Simulation summary

orthorhombic CdMg₂S₃ in Fdd2, orthorhombic
functional: DFT-r2SCAN
ε(0): 7.0

monoclinic Sr₂MnO₆H₆ in P2₁/c, monoclinic
functional: r²SCAN+U and HSE06
ε(0): 13.6

trigonal GaYTeO₆ in P3̄1c, trigonal
functional: DFT-r2SCAN
ε(0): 12.4

orthorhombic KGdCO₃F₂ in Fddd, orthorhombic
functional: r²SCAN and HSE06
ε(0): 8.1